Computed values

1. monoclinic B1 Hf3 Se3(010) slab (space group P21/m), 3.6 Å thick layer: HSE ionization potential (IP) 4.22 eV
2. orthorhombic Al3 Ga2 P3 Sb2 (space group Imm2): PET-OMat-S (machine-learned potential) Hill shear modulus 37.87 GPa, Young's modulus (Voigt–Reuss–Hill average) 94.49 GPa, Poisson's ratio from the Hill-averaged bulk and shear moduli 0.248, empirical Vickers hardness estimate 5.718 GPa, longitudinal sound speed in the polycrystalline material 5.437 km s⁻¹, aggregate shear-wave velocity V_S 3.149 km s⁻¹
3. Ga1 Ni2 Y1, film with its surfaces parallel to the (11-20) planes, ca. 12 Å thick, in the ordered crystal's own setting: HSE computed energy gap 0.00 eV
4. Fe4Pt5 (space group I4/mmm), (110) surface, 17.0 Å film: PET-OMat-S (machine-learned potential) surface energy γ 2.28 J m-2